Computed values

[HSE06+D3(BJ)] monoclinic C5H4Br2OS2 (#15): ΔHf = -0.19 eV per atom
[PET-OMAD-S (machine-learned potential)] Al4Si2SeS (P1): ΔHf = -0.26 eV per atom
[r2SCAN+rVV10] tetragonal HfPtO4 (#109) (remark: doubtful: it includes the strain energy of another functional's geometry): ΔHf = -2.26 eV per atom
[SevenNet-0 (machine-learned potential)] orthorhombic Ga3Al3N5As (#25) (remark: doubtful: it relaxed to a cell whose proportions differ from the given one's by over 8%): ΔHf = -0.73 eV per atom
[GGA-PBEsol] hexagonal SrAgPb (#189): ΔHf = -0.38 eV per atom
[RPA@r2SCAN] InB2N2As (Fmm2): ΔHf = -0.17 eV per atom
[GGA-PBEsol] orthorhombic Cs2PdF3Br (#38): ΔHf = -1.96 eV per atom
[rVV10] monoclinic Cs2PdHg2Cl8 (#12): ΔHf = -1.24 eV per atom
[MACE-MPA-0 (machine-learned potential)] rutile SnO2 (P42/mnm): ΔHf = -1.82 eV per atom [experiment: formation enthalpy -577.6 kJ/mol (298 K)]
[AM05] Sr2AgBi (P4/mmm), started as P4/mmm (form 2) (remark: doubtful: it includes the strain energy of another functional's geometry): ΔHf = -0.55 eV per atom
[TPSS] trigonal MgPb2ZnTe4 (#156) (remark: doubtful: it includes the strain energy of another functional's geometry): ΔHf = -0.39 eV per atom
[GGA-PBEsol] monoclinic Sr2Au6Sn (#12): ΔHf = -0.51 eV per atom